| Crystal | Symmetry | System | Theory | Remark | Result |
|---|---|---|---|---|---|
| initially bare AlN(10-10) surface at HBr coverage of 1.1 nm⁻² | - | 0.93 nm² cell | HSE06//r²SCAN+rVV10 | - | vacuum level shift relative to the unmodified surface, referenced to the electrostatic potential deep in the slab 0.64 eV |
| N DB with two Ga back bonds and one Al back bond near the Si3N4/Al0.25Ga0.75N interfaces on the polar faces | - | 0.8 Å into the Al0.25Ga0.75N from interface 2, the N face, (000-1), of Al0.25Ga0.75N against Si3N4, total charge +1, reaction: N-H + H on an anion → bare N + H2 | HISS + transition-state theory with a kT/h prefactor | one path at one site in one model; an end point may not be fully relaxed; more than one step, with one saddle converged; the path dips below its start; a lower spin state wasn't relaxed; not checked against measurements | log₁₀ of the forward reaction rate (s⁻¹) including zero-point energy at 125 °C -60.8; log₁₀ of the forward reaction rate (s⁻¹) including zero-point energy at 400 °C -30.4 |
| Ce(H2O)8³⁺ (aq) | - | square antiprismatic, doublet | ωB97M-V/SMD//B3LYP-D4 with no outer waters | - | HOMO energy -9.406 eV; LUMO energy (may be a diffuse state) 0.148 eV; implicit solvation energy -1853.2 kJ mol⁻¹; dipole moment relative to the centre of mass 0.64 D |
| SiGe:N (F-43m, [N] = 1.5×10²¹ cm⁻³, 6.25% of the Si sublattice) | - | ordered alloy, periodic array of neutral dopants, at the undoped r2SCAN lattice, no spin-orbit coupling | DFT (r2SCAN) | not checked against measurements | height of the L valley above the bottom of the conduction band in the pure host 0.421 eV |
| N dangling bond (backed by two Si and one Ga) with added H near the interface of Si3N4 on the polar faces of GaN | - | 1.4 Å into the amorphous Si3N4 from interface 1, the Ga face, (0001), of GaN against Si3N4 | DFT (r2SCAN) | one site in one model; a lower structure may be missing; not checked against measurements | E_pass (vs. H2 molecules, EF at GaN midgap, exothermic if negative) -1.47 eV |
| reaction Ta(CH3O)* + H* → Ta* + CH3OH* on N-terminated ε-TaN(10-11) | - | - | rev-vdW-DF2 | this method puts whole depositions too far uphill | reaction energy with each species adsorbed separately 2.29 eV |
| the gas-phase dissociative electron attachment e⁻ + BF(OH)2 → B(OH)2 + F⁻ | - | - | PBE0-D3(BJ)//ωB97X-D3(BJ) | not checked against measurements | thermodynamic threshold energy at 0 K 3.81 eV |
| gas-phase dissociation Co(allyl)(CO)2 → Co(allyl)(CO) + CO | - | - | PBE0-D3(BJ)//ωB97X-D3(BJ) | not checked against measurements; the double hybrid and the other functionals disagree | dissociation energy at 0 K 1.57 eV |
| an isolated pair of neutral Na and Cr atoms | - | lowest electronic state found, relative to the separate atoms | scalar-relativistic PBE0 | not checked against measurements | pair interaction energy at an interatomic distance of 0.15 Å 9246.2 eV; pair interaction energy at an interatomic distance of 0.2 Å 5270.7 eV; pair interaction energy at an interatomic distance of 0.25 Å 3299.6 eV; pair interaction energy at an interatomic distance of 0.3 Å 2230.3 eV; pair interaction energy at an interatomic distance of 0.35 Å 1569.7 eV; pair interaction energy at an interatomic distance of 0.4 Å 1090.0 eV |
| otherwise H-covered Si(001)-2×1 | - | band of the bend of SiH bonded to Cl and two Si (the lower in wavenumber of 2 such; one mode per cell) at the reacting site before the step Cl* + H* → HCl(g) (with both atoms from the first of two neighbouring top atoms that aren't dimerised (SiH-Cl and GeH-H); each site atom also has an outer H), 2.4 nm² cell | rev-vdW-DF2 | - | harmonic normal-mode frequency 622 1/cm |
| amorphous InGaZnO4 of low density (5.53 g/cm³) | - | Zn atom (with a share of the trapped electrons; neighbours O at 1.90 and 1.94 Å; nearest metal In at 2.61 Å; 2.83 Å from the defect) at an O vacancy holding one H (charge -1; as H on metal; the missing O was bonded to 1 Ga and 2 Zn; nearest metals Ga at 1.6 Å, Zn at 2.4 Å, Zn at 2.8 Å, Zn at 3.3 Å and Ga at 3.3 Å) | LAK on r²SCAN geometries | such values missed their lab check; a learned potential made the glass; metals trap two of the electrons, and in HSE06 such forms are almost never as stable as charge +1 | ⁶⁷Zn C_Q 45.7 MHz; quadrupole asymmetry parameter η 0.37 |
| anatase TiO2 | - | Ca incorporated on the Ti sublattice | DD-RSH-CAM | - | nearest-neighbour Ca–O distance, charge state -2 2.15 Å; Ca off-site displacement, q = -2 0.00 Å |
| aqueous conversion of [Sn(C2H4O2)(OH)(H2O)2]⁺ (distorted seesaw, singlet, ligand bound by 1 carboxyl O, protonated at carboxyl O) to [Sn(C2H3O2)(H2O)3]⁺ (square pyramidal, singlet, ligand bound by 2 carboxyl O) | - | balanced by liquid water; ligand, in any protonation state: acetate | PBE0-D3(BJ)/SMD//B3LYP-D4 with no outer waters | not checked against measurements | standard Gibbs free energy change at 25 °C -8.0 kJ mol⁻¹ |
| β-Si3N4(0001) with 6.0 NH2 and 6.0 NH per nm², after adsorbing 4.0 HCl per nm² | - | 1.50 nm² cell | r²SCAN+rVV10 | from a provisional projection | ⟨ICOHP⟩ of intact Si–N back bonds, before modification, surface Si sites taking up 1 added Cl -8.21 eV; back-bond strength as mean ICOHP after modification, intact Si–N bonds of surface Si bonded to 1 added Cl -8.25 eV |
| single K atom on suspended graphene with a one-ring pore (six C atoms removed) and O substituted at its 6 rim sites | - | - | rev-vdW-DF2 on r²SCAN+rVV10 geometries | the same calculation in r2SCAN+rVV10 missed its lab check | depth of the deepest binding site below the free-atom energy (positive if bound) 2.26 eV; energy of the most strongly bound site measured from the adatom state on the pristine sheet -1.01 eV |
| CeO2 | Fm-3m | fluorite-type structure, in shear on (001) along [110], other stresses relaxed | DFT (PBEsol) | - | shear stress based on instantaneous area at a shear strain γ of 1.4% 0.82 GPa; shear stress based on instantaneous area at a shear strain γ of 3.5% 2.06 GPa; shear stress based on instantaneous area at a shear strain γ of 7% 4.04 GPa; shear stress based on instantaneous area at a shear strain γ of 10.5% 5.90 GPa; shear stress based on instantaneous area at a shear strain γ of 14% 7.56 GPa; shear stress based on instantaneous area at a shear strain γ of 17.5% 8.98 GPa |
| C | Fd-3m | coherent twin interface on the (111) plane, with 10×10²⁰ free holes per cm³ | DFT (r2SCAN) | not checked against measurements | fault energy per unit area 121 mJ/m² |
| gaseous AlH2(SMe) | - | name: dihydrido(methanethiolato)aluminium | binary-encounter-Bethe (BEB) theory on Hartree-Fock orbitals with an ωB97M-V threshold | not checked against measurements | Maxwellian electron-impact ionization rate coefficient at Te = 2 eV 3.8e-16 m³/s; Maxwellian electron-impact ionization rate coefficient at Te = 3 eV 2.9e-15 m³/s; Maxwellian electron-impact ionization rate coefficient at Te = 5 eV 1.8e-14 m³/s; Maxwellian electron-impact ionization rate coefficient at Te = 10 eV 8.4e-14 m³/s |
| hydrogenated amorphous silicon carbonitride (a-SiCN:H, 21 at.% H, Si46N32C26H28 cell) | - | one CO2 molecule, at one cell's lowest site, centred 2.15 Å from the nearest atom of the undisturbed glass, closest contact O to H 2.18 Å | r²SCAN+rVV10 | not checked against measurements; the glass is a bond-switching model; for the intact gas, which may also react with the glass | binding energy of the dissolved species in the host (free gas as zero, negative if bound) -0.33 eV; vibrational zero-point contribution to the solution energy E_sol 0.03 eV |
| aqueous cleavage of the Si-Si bond of SiH(OSiH3)2-SiH3 (a cluster model of silicon's native oxide) by F⁻ | - | 3 further explicit waters, etchant at 1 mol/L, associative path | r²SCAN-D4/SMD//B3LYP-D4 | this method missed its lab check; no saddle was found, so a constrained structure stands in for it | free energy of the Si–Si cleavage transition state TS2 at 25 °C relative to the reactants at infinite separation 55.6 kJ mol⁻¹ |
| initial complex formed between MoCl4 and Si2H6 in the gas phase before the oxidative-addition step that yields Mo(SiH3)2Cl4 | - | triplet | r²SCAN-D4//ωB97X-D3(BJ) | not checked against measurements | enthalpy relative to the separated reactants at 298 K -9.2 kJ mol⁻¹ |
| surface reaction AlH2(acac)(ads) → AlH2(ads) + acac(ads) on Al/Ir-terminated IrAl(110) | - | acac: acetylacetonate | optB88-vdW//rev-vdW-DF2 | this method puts whole depositions too far uphill; a bond is so stretched that an adsorbate may be little more than its pieces | reaction energy with each species adsorbed separately 1.45 eV |
| Ge-doped m-ZrO2 (P21/c), 9.38 cat% Ge | - | stress-free, one quasi-random Zr29Ge3O64 cell | r²SCAN+rVV10 | the monoclinic phase is strongly distorted | ECN of Ge 5.1; mean interatomic distance from Ge to its bonded neighbors 1.888 Å; ECN of Zr 6.4; mean interatomic distance from Zr to its bonded neighbors 2.127 Å; ECN of O 3.1; mean interatomic distance from O to its bonded neighbors 2.098 Å |
| ZnO | - | N interstitial, charge +2, spin 1/2, about Cs symmetry, nucleus: O with 1 N at 1.36 Å and 1 Zn at 2.04 Å, 1.36 Å from the atom with the most spin | hybrid DFT (HSE06) | this charge is never the stable one | ¹⁷O HFC principal value Aii (lowest in magnitude) 6.46 MHz; ¹⁷O HFC principal value Aii (second largest in magnitude) 9.71 MHz; oxygen-17 hyperfine interaction tensor eigenvalue farthest from zero -68.0 MHz; core-polarisation term of the isotropic ¹⁷O HFCC 18.8 MHz |
| CH2C(O)CHNCHO adsorbed on Cu(111) | - | - | rev-vdW-DF2 | - | total net Bader charge summed over the adsorbate atoms -1.21 e; ΔΦ_ads at an area of 0.9 nm² per adsorbate -0.41 eV; ω_max of the adsorbate (harmonic) 3064 1/cm |
| Te-doped antipolar orthorhombic Pbca HfO2 with 6.25% of the cation sites occupied by Te | - | stress-free, one quasi-random Hf30Te2O64 cell | HSE06 on r²SCAN+rVV10 geometries | not checked against measurements | relative energy with respect to the ferroelectric Pca2_1 phase -1.3 meV per formula unit |
| amorphous In-Zn oxide (In:Zn = 5:1) | - | O atom (bonded to 3 In and 1 Zn; to 2 In and 2 Zn without the defect; 2.75 Å from the defect) at an O vacancy holding two H (charge 0; as two H on metals; the missing O was bonded to 4 In and 1 Zn; nearest metals Zn at 1.7 Å, In at 2.4 Å, In at 2.6 Å, In at 2.7 Å and In at 2.7 Å) | DFT (r2SCAN) | not checked against measurements; a learned potential made the glass; with the core hole its sign may differ | initial-state ΔBE(O 1s) vs. the O mean in the defect-free film -0.38 eV; defect-induced initial-state shift in the O 1s binding energy of the same atom -0.26 eV |
| Cu_1/α-Al2O3(0001) (adatom on the bare support) | - | - | transition-state theory on PBEsol with r²SCAN+rVV10's prefactor | the same calculation in r2SCAN+rVV10 missed its lab check on barriers | jump rate per path along the easiest diffusion direction at 25 °C 2.5e+08 s⁻¹; jump rate per path along the easiest diffusion direction at 100 °C 1.5e+09 s⁻¹; jump rate per path along the easiest diffusion direction at 250 °C 1.1e+10 s⁻¹; jump rate per path along the easiest diffusion direction at 400 °C 3.5e+10 s⁻¹ |
| t-ZrO2 (P42/nmc) | - | clamped to the polar phase's (111) plane at 0% biaxial strain, in its own lowest orientation | r²SCAN+rVV10 | not checked against measurements | pseudocubic short-axis length 5.080 Å; intermediate pseudocubic lattice constant 5.082 Å; longest cell edge in the pseudocubic setting 5.214 Å |
| Zr-doped ZnO (P63mc, 2.08% of Zn sites substituted, 8.8×10²⁰ cm⁻³) | - | periodic array of neutral dopants, at the undoped r2SCAN lattice, no spin-orbit coupling | TASK on r²SCAN geometries | not checked against measurements | band velocity at the Fermi surface normalized to the undoped band's (corrected for the dopant array's band folding) 0.99; spectral weight retained by the unfolded band at EF 97 %; Zr contribution to the band at the Fermi level 0.9 %; Fermi-surface band character from the original atom on the dopant site, before substitution 0.9 % |
| one Mo atom adsorbed on O-covered TiN(111) (1 ML O at the positions of the next N plane) | - | - | r²SCAN+rVV10 | this method missed its lab check on barriers; an idealized termination | lowest hopping diffusion barrier 0.871 eV |
| (101) face of alpha-cristobalite SiO2 carrying 4.9 hydroxyls per square nanometre as single silanols | - | O atom (in C4H10AlO4; bonded to 2 O) of the adsorbed product of the step O-AlMe(OiPr)* + O3 → O-Al(OiPr)(CH2-OOOH)* (earlier: AlMe2(OiPr) monomer binds at O-H and loses Me as CH4), coverage 0.61 per nm² | PBEsol ΔSCF on r²SCAN+rVV10 geometries | not checked against measurements; the product may have lower forms; less sure, as electrons probably drifted into a level that the hole pulls down | core-level O 1s binding-energy shift (relative to O bonded to 2 O in gaseous O3) -6.10 eV |